DFT results

Task: estimate the r²SCAN+rVV10 result for C9H6O (P212121, no. 19).
Answer: electron effective mass 3.20 electron masses